DFT results

compound  space group  system  theory  remark  surface energy γ [J/m²]
K4HfCS6  Imm2  (010) surface, 17.0 Å film  rSCAN  doubtful: it includes the strain energy of another functional's geometry  0.25